DFT results

When 2H-calcium digermanide is calculated with LDA, the bulk modulus B_0 is 58 GPa.